Simulation summary

layered hexagonal (held flat) GaN with Sr on 4.17% of the cation sites and Hf on 4.17% of the cation sites (stress-free, one quasi-random Ga44Sr2Hf2N48 cell) was studied in LDA (remark: not checked against measurements), where its energy referenced to the wurtzite polymorph equals 420.7 meV per formula unit.
sphalerite-structure GaN:(Be,Hf) with 12.5 at.% Be and 12.5 at.% Hf relative to all cations (cell and ions relaxed to zero stress, single Ga<sub>36</sub>Be<sub>6</sub>Hf<sub>6</sub>N<sub>48</sub> SQS cell) was studied in PBEsol (remark: not checked against measurements), where its energy referenced to the wurtzite polymorph equals 3.4 meV per formula unit.
Within LDA, zinc blende Al0.67Sc0.33N with C on 2.08% of the anion sites and O on 2.08% of the anion sites (cell and ions relaxed to zero stress, single Al<sub>32</sub>Sc<sub>16</sub>CN<sub>46</sub>O SQS cell) (remark: not checked against measurements) is found to have an energy referenced to the wurtzite polymorph of 110.8 meV per formula unit.
Within r²SCAN, sphalerite-structure Al<sub>0.75</sub>Sc<sub>0.25</sub>N:(Zn,Zr) with 4.17 at.% Zn and 4.17 at.% Zr relative to all cations (cell and ions relaxed to zero stress, single Al<sub>32</sub>Sc<sub>12</sub>Zr<sub>2</sub>Zn<sub>2</sub>N<sub>48</sub> SQS cell) (remark: not checked against measurements) is found to have an energy referenced to the wurtzite polymorph of 107.1 meV per formula unit.
layered hexagonal (held flat) AlN with Li on 16.7% of the cation sites and P on 16.7% of the cation sites (stress-free, one quasi-random Al32Li8P8N48 cell) was studied in HSE06 on r2SCAN+rVV10 geometries (remark: not checked against measurements), where its energy referenced to the wurtzite polymorph equals 207.8 meV per formula unit.
rock salt-type AlN:Be,Si (25% Be, 25% Si, relative to all cations) (cell and ions relaxed to zero stress, single Al<sub>24</sub>Be<sub>12</sub>Si<sub>12</sub>N<sub>48</sub> SQS cell) was studied in LDA (remark: the same calculation in r2SCAN+rVV10 missed its lab check), where its energy referenced to the wurtzite polymorph equals 428.6 meV per formula unit.
rock salt-type AlN:Ca,Sn (12.5% Ca, 12.5% Sn, relative to all cations) (cell and ions relaxed to zero stress, single Al<sub>36</sub>Ca<sub>6</sub>Sn<sub>6</sub>N<sub>48</sub> SQS cell) was studied in PBEsol (remark: the same calculation in r2SCAN+rVV10 missed its lab check), where its energy referenced to the wurtzite polymorph equals 261.7 meV per formula unit.
Within r²SCAN, sphalerite-structure AlN:(B,La) with 4.17 at.% B and 4.17 at.% La relative to all cations (cell and ions relaxed to zero stress, single Al<sub>44</sub>B<sub>2</sub>La<sub>2</sub>N<sub>48</sub> SQS cell) (remark: not checked against measurements) is found to have an energy referenced to the wurtzite polymorph of 52.0 meV per formula unit.
As-doped layered hexagonal Al<sub>0.75</sub>Sc<sub>0.25</sub>N, held flat, with As on 4.17% of anion sites (cell and ions relaxed to zero stress, single Al<sub>36</sub>Sc<sub>12</sub>N<sub>46</sub>As<sub>2</sub> SQS cell) was studied in r²SCAN (remark: not checked against measurements), where its energy referenced to the wurtzite polymorph equals 215.2 meV per formula unit.
Within HSE06 on r2SCAN+rVV10 geometries, B3-type Zn<sub>0.67</sub>Mg<sub>0.33</sub>O:In with cation-site occupancies of 12.5% In and 6.25% compensating vacancies (cell and ions relaxed to zero stress, single Zn<sub>23</sub>Mg<sub>16</sub>In<sub>6</sub>O<sub>48</sub> SQS cell) (remark: not checked against measurements) is found to have an energy referenced to the wurtzite polymorph of 44.5 meV per formula unit.
sphalerite-type AlN with 12.5% Mg occupancy of the cation sites and a compensating vacancy fraction of 4.17% on the N sites (cell and ions relaxed to zero stress, single Al<sub>42</sub>Mg<sub>6</sub>N<sub>46</sub> SQS cell) was studied in PBEsol (remark: not checked against measurements), where its energy referenced to the wurtzite polymorph equals 74.9 meV per formula unit.
P-doped layered hexagonal AlN, held flat, with P on 2.08% of anion sites (Al<sub>48</sub>PN<sub>47</sub> periodic cell, no epitaxial constraint, relaxed lattice) was studied in HSE06 on r2SCAN+rVV10 geometries (remark: not checked against measurements), where its energy referenced to the wurtzite polymorph equals 242.5 meV per formula unit.
rock salt-type AlN:Zn,Ge (8.33% Zn, 8.33% Ge, relative to all cations) (cell and ions relaxed to zero stress, single Al<sub>40</sub>Zn<sub>4</sub>Ge<sub>4</sub>N<sub>48</sub> SQS cell) was studied in PBEsol (remark: the same calculation in r2SCAN+rVV10 missed its lab check), where its energy referenced to the wurtzite polymorph equals 308.8 meV per formula unit.
Within HSE06 on r2SCAN+rVV10 geometries, (Mg, Hf) co-doped layered hexagonal Al<sub>0.75</sub>Sc<sub>0.25</sub>N with 2.08% Mg and 2.08% Hf on the cation sites, layers held flat (cell and ions relaxed to zero stress, single Al<sub>34</sub>Sc<sub>12</sub>HfMgN<sub>48</sub> SQS cell) (remark: not checked against measurements) is found to have an energy referenced to the wurtzite polymorph of 99.9 meV per formula unit.
rock salt GaN with Mg on 8.33% of the cation sites and Ta on 4.17% of the cation sites (stress-free, one quasi-random Ga42Mg4Ta2N48 cell) was studied in r²SCAN (remark: the same calculation in r2SCAN+rVV10 missed its lab check), where its energy referenced to the wurtzite polymorph equals 767.7 meV per formula unit.
Within r2SCAN+rVV10, Mn-doped zinc-blende ZnO (33.3% of cations replaced) (cell and ions relaxed to zero stress, single Zn<sub>32</sub>Mn<sub>16</sub>O<sub>48</sub> SQS cell) (remark: not checked against measurements; an electronic state is unsure; a structure has almost no gap, so the k-mesh may be too coarse) is found to have an energy referenced to the wurtzite polymorph of 16.0 meV per formula unit.
Within PBEsol, rock salt-type AlN:Mg,Ge (16.7% Mg, 16.7% Ge, relative to all cations) (cell and ions relaxed to zero stress, single Al<sub>32</sub>Mg<sub>8</sub>Ge<sub>8</sub>N<sub>48</sub> SQS cell) (remark: the same calculation in r2SCAN+rVV10 missed its lab check) is found to have an energy referenced to the wurtzite polymorph of 250.6 meV per formula unit.
Within HSE06 on r2SCAN+rVV10 geometries, zinc blende AlN with Ga on 16.7% of the cation sites and Lu on 16.7% of the cation sites (stress-free, one quasi-random Al32Ga8Lu8N48 cell) (remark: not checked against measurements) is found to have an energy referenced to the wurtzite polymorph of 57.7 meV per formula unit.
Within LDA, (Zn, W) co-doped layered hexagonal GaN with 25% Zn and 8.33% W on the cation sites, layers held flat (cell and ions relaxed to zero stress, single Ga<sub>32</sub>Zn<sub>12</sub>W<sub>4</sub>N<sub>48</sub> SQS cell) (remark: not checked against measurements; a structure has almost no gap, so the k-mesh may be too coarse) is found to have an energy referenced to the wurtzite polymorph of 326.9 meV per formula unit.
rock salt AlN with Ti on 8.33% of the cation sites and C on 8.33% of the anion sites (stress-free, one quasi-random Al44Ti4C4N44 cell) was studied in r²SCAN (remark: the same calculation in r2SCAN+rVV10 missed its lab check), where its energy referenced to the wurtzite polymorph equals 293.4 meV per formula unit.
vacancy-compensated Li-substituted B1-ZnO (dopant cation fraction 4.17%, 2.08% of O sites empty) (cell and ions relaxed to zero stress, single Zn<sub>46</sub>Li<sub>2</sub>O<sub>47</sub> SQS cell) was studied in LDA (remark: the same calculation in r2SCAN+rVV10 missed its lab check), where its energy referenced to the wurtzite polymorph equals 177.0 meV per formula unit.
Within r²SCAN, sphalerite-structure AlN:(B,Gd) with 12.5 at.% B and 12.5 at.% Gd relative to all cations (cell and ions relaxed to zero stress, single Al<sub>36</sub>B<sub>6</sub>Gd<sub>6</sub>N<sub>48</sub> SQS cell) (remark: not checked against measurements) is found to have an energy referenced to the wurtzite polymorph of 45.5 meV per formula unit.
Within r²SCAN, (Be, Zr) co-doped layered hexagonal GaN with 4.17% Be and 4.17% Zr on the cation sites, layers held flat (cell and ions relaxed to zero stress, single Ga<sub>44</sub>Be<sub>2</sub>Zr<sub>2</sub>N<sub>48</sub> SQS cell) (remark: not checked against measurements) is found to have an energy referenced to the wurtzite polymorph of 433.7 meV per formula unit.
rock salt AlN with C on 4.17% of the anion sites and O on 4.17% of the anion sites (Al<sub>48</sub>C<sub>2</sub>N<sub>44</sub>O<sub>2</sub> periodic cell, no epitaxial constraint, relaxed lattice) was studied in r2SCAN+rVV10 (remark: this method missed its lab check), where its energy referenced to the wurtzite polymorph equals 292.5 meV per formula unit.
Within r2SCAN+rVV10, (Mg, W) co-doped layered hexagonal AlN with 6.25% Mg and 2.08% W on the cation sites, layers held flat (cell and ions relaxed to zero stress, single Al<sub>44</sub>Mg<sub>3</sub>WN<sub>48</sub> SQS cell) (remark: not checked against measurements) is found to have an energy referenced to the wurtzite polymorph of 170.1 meV per formula unit.
Within r²SCAN, Sr-doped layered hexagonal Zn<sub>0.67</sub>Mg<sub>0.33</sub>O (4.17% of cation sites, layers held flat) (cell and ions relaxed to zero stress, single Zn<sub>30</sub>Mg<sub>16</sub>Sr<sub>2</sub>O<sub>48</sub> SQS cell) (remark: not checked against measurements) is found to have an energy referenced to the wurtzite polymorph of 66.8 meV per formula unit.
layered hexagonal (held flat) ZnO with La on 12.5% of the cation sites and compensating vacancies on 6.25% of the cation sites (stress-free, one quasi-random Zn39La6O48 cell) was studied in HSE06 on r2SCAN+rVV10 geometries (remark: not checked against measurements), where its energy referenced to the wurtzite polymorph equals 156.7 meV per formula unit.
layered hexagonal (held flat) GaN with Li on 12.5% of the cation sites and Si on 25% of the cation sites (stress-free, one quasi-random Ga30Si12Li6N48 cell) was studied in r2SCAN+rVV10 (remark: not checked against measurements), where its energy referenced to the wurtzite polymorph equals 414.0 meV per formula unit.
zinc blende Al0.67Sc0.33N with Zn on 2.08% of the cation sites and Ti on 2.08% of the cation sites (stress-free, one quasi-random Al30Sc16TiZnN48 cell) was studied in r2SCAN+rVV10 (remark: not checked against measurements), where its energy referenced to the wurtzite polymorph equals 108.9 meV per formula unit.
Within r²SCAN, layered hexagonal (held flat) AlN with In on 16.7% of the cation sites and La on 16.7% of the cation sites (stress-free, one quasi-random Al32In8La8N48 cell) (remark: not checked against measurements) is found to have an energy referenced to the wurtzite polymorph of 328.7 meV per formula unit.
B3-type ZnO:Ge with cation-site occupancies of 4.17% Ge and 4.17% compensating vacancies (cell and ions relaxed to zero stress, single Zn<sub>44</sub>Ge<sub>2</sub>O<sub>48</sub> SQS cell) was studied in r²SCAN (remark: not checked against measurements), where its energy referenced to the wurtzite polymorph equals 21.0 meV per formula unit.
rock salt-type GaN:Zn,Sn (16.7% Zn, 16.7% Sn, relative to all cations) (cell and ions relaxed to zero stress, single Ga<sub>32</sub>Zn<sub>8</sub>Sn<sub>8</sub>N<sub>48</sub> SQS cell) was studied in r²SCAN (remark: the same calculation in r2SCAN+rVV10 missed its lab check), where its energy referenced to the wurtzite polymorph equals 742.4 meV per formula unit.